Calculated properties

At the rev-vdW-DF2 level, CaIrSn2 in Immm shows a formation enthalpy of -0.52 eV/atom.
At the DFT (r2SCAN) level, Sr7Ag24BeF48 in P1 shows a formation enthalpy of -2.06 eV/atom.
At the DFT (r2SCAN) level, RbCdAs in P63/mmc, No. 194 shows a formation enthalpy of -0.53 eV/atom.
According to r2SCANh, AgMgGe22O46 in P2/m, No. 10 has a formation enthalpy of -1.76 eV/atom.
According to DFT (r2SCAN), Gd2O2(SeO4) in C2/c, No. 15 has a formation enthalpy of -2.52 eV/atom.
According to DFT (r2SCAN), NdCrB4 in Pbam, No. 55 has a formation enthalpy of -0.57 eV/atom.
At the r2SCAN+U+rVV10 level, NiMo2O7 in P-1, No. 2 shows a formation enthalpy of -1.71 eV/atom.
According to r2SCANh, HfTi8Si15O48 in P1 has a formation enthalpy of -3.14 eV/atom.
At the DFT (r2SCAN) level, NaLuW2O8 in I-4, No. 82 shows a formation enthalpy of -2.71 eV/atom.
According to DFT (r2SCAN), BaSr2V2O8 in R-3m has a formation enthalpy of -3.13 eV/atom.
According to DFT (r2SCAN), NaTi3C2O2 in R-3m, No. 166 has a formation enthalpy of -1.91 eV/atom.
At the r2SCAN+rVV10 level, CaGaSbO in R3m shows a formation enthalpy of -1.62 eV/atom.